Simulation summary

According to HSE, a rhombohedral ZnCd2MgS4(11-20) slab (R3m) (4.0 Å thick film) has an ionization potential of 6.70 eV.